{"compound": "amorphous GaZnO_x (Ga/Zn = 1/2)", "system": "O atom (bonded to 1 Ga and 3 Zn; 3.48 Å from the defect) at an O vacancy holding two H (charge +2; as one H on metal and a hydroxyl; the missing O was bonded to 1 Ga and 3 Zn; nearest metals Zn at 1.7 Å, Zn at 2.0 Å, Zn at 2.9 Å, Ga at 3.0 Å and Zn at 3.1 Å)", "method": "r2SCAN", "remark": "such values missed their lab check; a learned potential made the glass; includes a lasting rearrangement of the glass", "quadrupole coupling C_Q of ¹⁷O [MHz]": -2.94, "field-gradient asymmetry η": 0.49}
{"compound": "diamond-cubic germanium", "space_group": "Fd-3m", "system": "Sb on a lattice site paired with a monovacancy, at the measured lattice, charge 0, spin 1/2, about Cs symmetry, nucleus: Ge with 3 Ge at 2.47 Å, with the most spin", "method": "r2SCAN on HSE06 geometries", "remark": "the isotropic part lacks core polarization", "isotropic ⁷³Ge hyperfine coupling a [MHz]": -158, "axial ⁷³Ge hyperfine coupling b (A∥ = a + 2b) [MHz]": -19.8}
{"compound": "bare (110) surface of NiAl", "system": "ordered monolayer of the carboxylic acid C5H10O2 (R-COOH → RCOO* + ½ H2, R = butyl)", "method": "optB88-vdW on rev-vdW-DF2 geometries", "remark": "this kind of calculation missed its lab check", "packing density with the lowest energy per molecule (out of 3.46 and 4.33) [molecules/nm²]": 4.33}
{"compound": "tetragonal germania", "system": "Zn substituting for Ge, charge -1, spin 1/2, about D2h symmetry, nucleus: O with 2 Ge at 1.80 Å and 1 Zn at 2.02 Å, 2.02 Å from the atom with the most spin, mean of 2 alike", "method": "HSE06", "net p spin on the atom (in its PAW sphere) [electrons]": -0.002}
{"compound": "a parallel bilayer of CdCl2 on SnSe2 with its upper layer shifted 5/6 of the cell's long diagonal from AbC CaB stacking", "system": "sites lettered from the bottom, anions in capitals, strained to a common lattice, AbC AbC is at 1/3", "method": "r2SCAN+rVV10", "remark": "not checked against measurements", "energy relative to AbC AbC stacking [meV per unit cell]": 39.63, "interlayer spacing between the facing atomic planes [Å]": 3.521, "electrostatic potential step (vacuum above minus below) [mV]": 42.3}
{"compound": "hydroxylated monoclinic HfO2(001), with 7.6 bridging OH per nm²", "system": "O atom (bonded to H and C, and to Hf of the surface; donating an H bond to O) of intact adsorbed EtOH, coverage 0.95 per nm²", "method": "PBEsol ΔSCF on r2SCAN+rVV10 geometries", "remark": "its lab check passed, but had no case like this", "core-level O 1s binding energy (from the vacuum level of the adsorbate-free surface, calibrated to one measured line) [eV]": 538.51, "core-level O 1s binding-energy shift (relative to the substrate's own line) [eV]": 3.11}
{"compound": "trigonal yttrium oxyfluoride", "system": "Fe substituting for Y", "method": "HSE06", "remark": "this method missed its lab check on levels", "zero phonon line (hole capture at charge -1) [eV]": 3.65, "relaxation energy (hole capture at charge -1) [eV]": 1.40, "mean phonon energy (hole capture at charge -1) [meV]": 61, "lower bound on the Huang Rhys factor (hole capture at charge -1)": 23.0, "classical barrier to nonradiative capture (hole capture at charge -1) [eV]": 0.91, "emission peak if radiative (hole capture at charge -1) [eV]": 2.25}
{"compound": "dimolybdenum carbide (Mo2C)", "space_group": "Pbcn", "system": "ζ-Fe2N structure, a < c < b, shear along [100] on (010), remaining stresses relaxed to zero", "method": "r2SCAN", "stiffness of the softest long-wavelength acoustic wave (at 14% shear strain) [GPa]": 29.5}